formula & space group & case & method & remark & result \\
\hline
Sr3Ti2SnO9 & P-3m1 & neutral Sr vacancy (site 1 of 2), 30-atom cell, from the pure elements & PET-OMat-S (machine-learned potential) & - & formation energy E_f 8.40 eV \\
Ga2RuSc6 & P-62m & - & PET-OMat-S (machine-learned potential) & without LO-TO splitting & top zone-centre optical mode 236 cm-1 \\
InGaP2 & R-3m & (11-20) surface, 4.0 Å film & HSE06 & - & specific surface energy 0.63 J m⁻² \\
Pt4Ba2AsP & F222 & - & OFR2 & - & cell volume per atom 26.5 Å³/atom \\
ScCoCuIn & F-43m & (110) surface, 8.8 Å film & MACE-MPA-0 (machine-learned potential) & - & specific surface energy 1.22 J m⁻² \\
GaTi5Si2 & I4/mcm & neutral Si-site vacancy (V_Si), 32-site supercell, all Δμ = 0 relative to the elemental phases & optPBE-vdW & doubtful: it includes the strain energy of another functional's geometry & formation energy E_f 2.91 eV \\
PdIrSr2O6 & P-1 & neutral Sr-site vacancy (V_Sr), 30-site supercell, all Δμ = 0 relative to the elemental phases & r2SCAN & - & formation energy E_f 8.00 eV \\
ZnPd2Ba6(11-20) & P-31m & film 3.9 angstroms in thickness & HSE06 & - & DOS near EF (about ±0.2 eV) 0.851 states/eV per atom \\
RbBS2(10-10) & R-3c & film 7.6 angstroms in thickness & HSE06 & - & calculated Eg^dir 3.800 eV \\
VTaHfC2 & R3m & neutral Ta-on-Hf antisite defect (Ta_Hf), 35-atom supercell & PBEsol & - & DOS near EF (about ±0.4 eV) 0.387 states/eV per atom \\
BiHf4AsP2(11-20) & P-6m2 & film 5.6 angstroms in thickness & MACE-MPA-0 (machine-learned potential) & - & specific surface energy 1.48 J m⁻² \\
AlGa2B3As6 & P1 & Te substitutional on As (Te_As) (site 5 of 6), on 1 of 24 sublattice sites & HSE06 & - & calculated maximum gap around the Fermi energy 0.919 eV; calculated energy gap between occupied and unoccupied states 0.000 eV \\
SnAl5Ba5 & P-6m2 & Cd substitutional on Sn (Cd_Sn), on 1 of 4 sublattice sites & HSEsol & - & DOS near EF (about ±0.4 eV) 0.381 states/eV per atom \\
NbTaSi2P2 & P4mm & - & HSE06 & - & DOS near EF (about ±0.4 eV) 0.186 states/eV per atom \\
CoZr2Ge(1 0 0) & P21/m & film 10.1 angstroms in thickness & HSE06 & - & vacuum work function 3.43 eV \\
SrSeO3 & Pnma & Sb substituting for Se, 12.5% Sb & r2SCAN & - & a 12.65 Å; length of lattice vector b 5.548 Å; unit-cell parameter c 4.424 Å; average distance from the dopant site to its 3 nearest neighbors 1.903 Å; lattice volume change on a per-atom basis 1.364 % \\
GaIn2ScO6 & Cm & neutral H interstitial (H_i), 30-atom supercell & HSE06 & - & calculated maximum gap around the Fermi energy 3.306 eV; calculated energy gap between occupied and unoccupied states 0.000 eV \\
LaPd2Ga & R-3m & (10-10) surface, 7.6 Å film & r2SCAN & - & mean NN distance 2.646 Å; film thickness t from the outermost nuclear positions 6.179 Å; min. internuclear distance 2.485 Å \\
Ba3Pd2Ge4 & C2/m & - & PBEsol & without LO-TO splitting & top zone-centre optical mode 231 cm-1 \\
VMgN2(11-20) & R-3m & film 4.3 angstroms in thickness & LDA & - & magnetic moment 0.00 μB per atom \\
HfCo2Ga & Fm-3m & neutral Hf-on-Ga antisite, 32-atom cell, from the pure elements & PET-OMat-S (machine-learned potential) & - & formation energy E_f 0.70 eV \\
InGa4Bi & P6/mmm & (11-20) surface, 11.8 Å film & WC & - & calculated VBM–CBM gap 0.00 eV \\
CmPt2 & Fd-3m & neutral Pt-site vacancy (V_Pt), 24-atom supercell & HSE06 & - & DOS near EF (about ±0.4 eV) 0.373 states/eV per atom; near-EF spin polarization 11.25 %; total spin moment ms of the cell 56.44 μB; maximum local spin moment 6.932 μB \\
ZnCd6STe6 & P1 & Al substitutional on Cd (Al_Cd) (site 3 of 6), on 1 of 12 sublattice sites & r2SCAN & - & a 4.541 Å; length of lattice vector b 7.821 Å; unit-cell parameter c 13.51 Å; average distance from the dopant site to its 4 nearest neighbors 2.667 Å; lattice volume change on a per-atom basis 0.004 % \\